Zr2V2GeSi (P4mm) by r²SCAN => electrons per atom (filled shells, Ge 4p) 3.2, band centre from the Fermi level (filled shells, Ge 4p) -3.01 eV, electrons per atom (filled shells, Si 3p) 3.1, band centre from the Fermi level (filled shells, Si 3p) -2.97 eV
CoIr8 (I4/mmm) by r²SCAN => electrons per atom (filled shells, Co 3d) 7.7, band centre from the Fermi level (filled shells, Co 3d) -2.59 eV, electrons per atom (filled shells, Ir 5d) 7.8, band centre from the Fermi level (filled shells, Ir 5d) -3.95 eV
FeScF6 (R-3) by r²SCAN+U => electrons per atom (filled shells, Fe 3d) 5.5, band centre from the valence band top (filled shells, Fe 3d) -4.73 eV, electrons per atom (filled shells, Sc 3d) 1.0, band centre from the valence band top (filled shells, Sc 3d) -2.40 eV, electrons per atom (filled shells, F 2p) 5.6, band centre from the valence band top (filled shells, F 2p) -1.75 eV
C6H6IN (P32) by r²SCAN+rVV10 => electrons per atom (filled shells, C 2p) 2.8, band centre from the valence band top (filled shells, C 2p) -5.07 eV, electrons per atom (filled shells, H 1s) 0.6, band centre from the valence band top (filled shells, H 1s) -6.55 eV, electrons per atom (filled shells, N 2p) 4.1, band centre from the valence band top (filled shells, N 2p) -5.68 eV
Mn2RhN (R3m) by r²SCAN => electrons per atom (filled shells, Mn 3d) 5.4, band centre from the Fermi level (filled shells, Mn 3d) -3.16 eV, electrons per atom (filled shells, Rh 4d) 8.3, band centre from the Fermi level (filled shells, Rh 4d) -2.59 eV, electrons per atom (filled shells, N 2p) 4.4, band centre from the Fermi level (filled shells, N 2p) -5.47 eV
MnSbF4 (I41/amd) by r²SCAN+U => electrons per atom (filled shells, F 2p) 5.7, band centre from the valence band top (filled shells, F 2p) -5.97 eV
CsCeMnO3 (Cmcm) by r²SCAN+U => electrons per atom (filled shells, Cs 5p) 5.9, band centre from the valence band top (filled shells, Cs 5p) -10.32 eV, electrons per atom (filled shells, Ce 5d) 1.3, band centre from the valence band top (filled shells, Ce 5d) -4.73 eV, electrons per atom (filled shells, Ce 4f) 1.2, band centre from the valence band top (filled shells, Ce 4f) -0.41 eV
La2Pd5Zn4 (Fmmm) by r²SCAN => electrons per atom (filled shells, La 5d) 2.2, band centre from the Fermi level (filled shells, La 5d) -2.75 eV, electrons per atom (filled shells, La 4f) 0.2, band centre from the Fermi level (filled shells, La 4f) -2.05 eV, electrons per atom (filled shells, Pd 4d) 9.4, band centre from the Fermi level (filled shells, Pd 4d) -3.25 eV
Al4C2SeS (I-4) by r²SCAN => electrons per atom (filled shells, Al 3p) 1.5, electrons per atom (filled shells, C 2p) 3.9, band centre from the valence band top (filled shells, C 2p) -1.84 eV, electrons per atom (filled shells, Se 4p) 4.6, band centre from the valence band top (filled shells, Se 4p) -3.06 eV, electrons per atom (filled shells, S 3p) 4.7
Ba6Ag2As (P21/c) by r²SCAN => electrons per atom (filled shells, As 4p) 5.1, band centre from the Fermi level (filled shells, As 4p) -2.04 eV
Sc6Au5Sn (Immm) by r²SCAN => electrons per atom (filled shells, Sc 3d) 1.9, band centre from the Fermi level (filled shells, Sc 3d) -2.42 eV, electrons per atom (filled shells, Au 5d) 9.6, band centre from the Fermi level (filled shells, Au 5d) -5.22 eV, electrons per atom (filled shells, Sn 5s) 1.5, band centre from the Fermi level (filled shells, Sn 5s) -8.03 eV
KCd4As3 (R-3m) by r²SCAN+rVV10 => electrons per atom (filled shells, K 3p) 6.0, band centre from the Fermi level (filled shells, K 3p) -14.40 eV, electrons per atom (filled shells, Cd 4d) 10, band centre from the Fermi level (filled shells, Cd 4d) -9.01 eV, electrons per atom (filled shells, As 4s) 1.8, band centre from the Fermi level (filled shells, As 4s) -10.75 eV